{"formula": "orthorhombic Al3As4Ga2P", "sg": "Imm2, No. 44", "xc": "MACE-MPA-0 (machine-learned potential)", "bulk modulus [GPa]": 79}